Calculated properties

Within r²SCAN, HfRuGa₅ (space group #123) is found to have a unscreened plasma energy of free electrons of 5.46 eV, a least unscreened plasma energy over polarisations of 4.74 eV, a lowest plasmon of 15.22 eV, a sunlight absorbed by an opaque piece of 42 %, a daylight through a 10 nm film of 28 % and a width of hyperbolic range of 0.00 eV.
BaAm₂Si₂S₈ (space group #9) was studied in r²SCAN, where its energy above hull equals 16 meV/atom, its cohesive energy equals 4.59 eV/atom, its density equals 4.81 g/cm³ and its formation energy with spin-orbit coupling equals -1.561 eV/atom.
Within r²SCAN+rVV10, Cs3HoEr2S6 (space group C2/m) is found to have a volume of 28.0 Å³/atom.
PrRu₄As₁₂ (space group #204) was studied in r²SCAN, where its absorption of a small sphere in water (400 to 700 nm) equals 6.1 μm²/μm³ and its absorption of a small sphere in water (700 to 1350 nm) equals 1.8 μm²/μm³.